DFT results

aqueous cleavage of the Si-O bond of Si(OPO(OH)2)(OSiH3)2-OSiH3 (a cluster model of SiO2) by HF, 3 further explicit waters, etchant at 1 mol/L, associative path; ωB97M-V/SMD//B3LYP-D4 (remark: this method missed its lab check); G(reactant complex) − G(separated reactants) at 25 °C -2.6 kJ mol⁻¹; Gibbs free energy of the first transition state (Si-F bond formation and H transfer) relative to the separated reactants at 25 °C 31.4 kJ mol⁻¹; Gibbs energy change from the separated reactants to the first intermediate (adduct) at 25 °C 8.4 kJ mol⁻¹; relative Gibbs energy of TS2 (hydrogen transfer, 25 °C, separated reactants as zero) 19.1 kJ mol⁻¹; Gibbs energy ΔG of the 2nd intermediate (addition complex) relative to the infinitely separated reactants at 25 °C 17.8 kJ mol⁻¹; G_rel of the 3rd TS (Si-O bond-breaking step, T = 25 °C, zero at isolated reactants) 23.2 kJ mol⁻¹
reaction of SiCl3-Cl with aqueous H3O⁺ that breaks the Si-Cl bond by acid hydrolysis, 3 further explicit waters, etchant at 1 mol/L, associative path; ωB97M-V/C-PCM//B3LYP-D4 (remark: this method missed its lab check; probably too high, as the hydronium must stay beside the bond); G(reactant complex) − G(separated reactants) at 25 °C 53.7 kJ mol⁻¹; Gibbs free energy of the first transition state (Si-O bond formation) relative to the separated reactants at 25 °C 89.7 kJ mol⁻¹; ΔG(separated reactants → intermediate adduct) at 25 °C 85.3 kJ mol⁻¹; ΔG_TS2 (Si-Cl breaking + 2 H transfers, T = 25 °C, relative to the free reactants) 102.1 kJ mol⁻¹; G(product complex) − G(separated reactants) at 25 °C 44.7 kJ mol⁻¹
Si–O bond scission in Si(OH)F2-OSi(OH)3, a molecular model of SiO2, via acidic hydrolysis with H3O⁺ in water, 3 further explicit waters, etchant at 1 mol/L, associative path; r2SCAN-D4/SMD//B3LYP-D4 (remark: this method missed its lab check; probably too high, as the hydronium must stay beside the bond); G(reactant complex) − G(separated reactants) at 25 °C 17.3 kJ mol⁻¹; Gibbs free energy of the first transition state (Si-O bond formation) relative to the separated reactants at 25 °C 49.6 kJ mol⁻¹; Gibbs energy change from the separated reactants to the first intermediate (adduct) at 25 °C 41.8 kJ mol⁻¹; relative Gibbs energy of TS2 (hydrogen transfer, 25 °C, separated reactants as zero) 65.1 kJ mol⁻¹; Gibbs energy ΔG of the 2nd intermediate (addition complex) relative to the infinitely separated reactants at 25 °C 63.7 kJ mol⁻¹; free energy of the third activated complex (H transfer) relative to the sum of the individual reactant free energies at 25 °C 63.2 kJ mol⁻¹
HF-mediated Si–O bond scission in aqueous Si(OH)3-OTi(OH)3 (a molecular model of titanium silicate), 3 further explicit waters, etchant at 1 mol/L, associative path; ωB97M-V/C-PCM//B3LYP-D4 (remark: this method missed its lab check; includes the metal's uptake of water; the metal may hold too few waters; forms with a further bridge, which can be much lower, were left out); G(reactant complex) − G(separated reactants) at 25 °C 23.7 kJ mol⁻¹; Gibbs free energy of the first transition state (Si-F bond formation) relative to the separated reactants at 25 °C 54.1 kJ mol⁻¹; Gibbs energy change from the separated reactants to the first intermediate (adduct) at 25 °C 25.5 kJ mol⁻¹; relative Gibbs energy of TS2 (hydrogen transfer, 25 °C, separated reactants as zero) 48.3 kJ mol⁻¹; Gibbs energy ΔG of the 2nd intermediate (addition complex) relative to the infinitely separated reactants at 25 °C 43.5 kJ mol⁻¹; G_rel of the 3rd TS (Si-O bond-breaking step, T = 25 °C, zero at isolated reactants) 42.3 kJ mol⁻¹
Ti–N bond cleavage in Ti(OH)3-NH2 (a cluster model of the oxidized titanium nitride surface) by F⁻ in aqueous solution, 3 further explicit waters, etchant at 1 mol/L, a path on which the metal first binds the new group; r2SCAN-D4/SMD//B3LYP-D4 (remark: this method missed its lab check; includes the metal's uptake of water; the metal may hold too few waters); G(reactant complex) − G(separated reactants) at 25 °C -1.4 kJ mol⁻¹; Gibbs free energy of the first transition state (Ti-F bond formation) relative to the separated reactants at 25 °C 11.2 kJ mol⁻¹; free energy at 25 °C of the intermediate with the bond unbroken and a new non-aqua ligand on the metal centre, relative to the isolated reactants -29.3 kJ mol⁻¹; Gibbs energy at 25 °C of the second transition state, where the titanium–nitrogen bond breaks, referenced to infinitely separated reactants -9.5 kJ mol⁻¹; G(product complex) − G(separated reactants) at 25 °C -20.2 kJ mol⁻¹
aqueous cleavage of the Si-H bond of Si(OSiH3)3-H (a cluster model of silicon's native oxide) by water (helped by NH3), 3 further explicit waters, etchant at 1 mol/L, associative path; ωB97M-V/SMD//B3LYP-D4 (remark: this method missed its lab check); G(reactant complex) − G(separated reactants) at 25 °C 38.2 kJ mol⁻¹; Gibbs free energy of the first transition state (Si-O bond formation and H transfer) relative to the separated reactants at 25 °C 58.1 kJ mol⁻¹; ΔG(separated reactants → intermediate adduct) at 25 °C 38.6 kJ mol⁻¹; ΔG(separated reactants → TS2) for Si–H bond cleavage with transfer of H at 25 °C 82.2 kJ mol⁻¹; G(product complex) − G(separated reactants) at 25 °C -59.0 kJ mol⁻¹
Si–C bond scission in Si(OSiH3)3–CH3 (low-k SiCOH cluster model) by HF together with H3O⁺ in water, 3 further explicit waters, etchant at 1 mol/L, its parts already together, associative path; LC-ωPBE-D3(BJ)/SMD//B3LYP-D4 (remark: this method missed its lab check); G(reactant complex) − G(separated reactants) at 25 °C 34.4 kJ mol⁻¹; Gibbs free energy of the first transition state (Si-F bond formation and H transfer) relative to the separated reactants at 25 °C 96.7 kJ mol⁻¹; ΔG(separated reactants → intermediate adduct) at 25 °C 84.0 kJ mol⁻¹; relative free energy of TS2 at 25 °C (Si-C cleavage and H transfer, separated reactants taken as zero) 178.3 kJ mol⁻¹; G(product complex) − G(separated reactants) at 25 °C -68.8 kJ mol⁻¹
water-induced splitting of the Si–N linkage of Si(NH2)2(OH)-NHSiH3 (a molecular model of silicon nitride) in aqueous media, 3 further explicit waters, in pure water, associative path; ωB97M-V/SMD//B3LYP-D4 (remark: this method missed its lab check); G(reactant complex) − G(separated reactants) at 25 °C 25.5 kJ mol⁻¹; Gibbs free energy of the first transition state (Si-O bond formation) relative to the separated reactants at 25 °C 58.7 kJ mol⁻¹; Gibbs energy change from the separated reactants to the first intermediate (adduct) at 25 °C 56.0 kJ mol⁻¹; Gibbs energy ΔG of the 2nd intermediate (addition complex) relative to the infinitely separated reactants at 25 °C -4.7 kJ mol⁻¹; free energy of the third activated complex (H transfer) relative to the sum of the individual reactant free energies at 25 °C 32.0 kJ mol⁻¹; Gibbs energy ΔG at 25 °C of the third intermediate (an adduct) referenced to infinitely separated reactants 30.7 kJ mol⁻¹